LDA (VWN) predicts that Ti3Li (P4/mmm) has a density of states within about 0.2 eV of the Fermi level of 1.246 states/eV per atom and a mean Fermi velocity of 1.696 10⁵ m/s.